With PBEsol, we obtain for the band of the Hf-O stretch of OH bonded to Hf (mixed with the motion of the slab's own bonds; the highest in wavenumber of 3 such; one mode per cell) at the reacting site before the step Hf-O-H* + TiCl4 → Hf-O-TiCl3* + HCl (earlier: HfCl4 binds at O-H and loses Cl as HCl, then H2O replaces the grafted group's Cl with OH, releasing HCl (three times)) on Q³ α-cristobalite SiO2(101) surface (4.9 SiOH nm⁻²) (supercell cross-section 1.6 nm²) (remark: not checked against measurements; less sure, as it couples to atoms that were held; rough, from few k-points) an in-plane IR intensity per cell (x + y) of 120 km/mol.

With rev-vdW-DF2, we obtain for the band of the bend of SiH bonded to three Si (4 modes per cell) at the reacting site after the step SiH3CH3(g) → SiH3* + CH3* (at two bonded surface atoms (bare Si and bare Si)) on Si(110) covered with hydrogen except at the reacting site (supercell cross-section 1.3 nm²) (remark: not checked against measurements; the product may have lower forms) an infrared band strength per cell for out-of-plane polarisation of 2.6 km/mol.